Simulation summary

According to PBEsol, CdHgSSe (No. 46) (+3% equibiaxial strain in (001), other strain components zero) has an E_strain of 16.05 meV atom⁻¹ and a mean biaxial stress (tension positive) of 3.049 GPa.